DFT results

reduced-density amorphous InGaZnO4 (ρ = 5.53 g cm⁻³), O atom (bonded to 2 In, 1 Ga and 1 Zn at 1.87 to 2.16 Å), quenched structure 1, no defects | LAK on r2SCAN geometries (remark: such values missed their lab check; a learned potential made the glass) | C_Q(¹⁷O) -2.21 MHz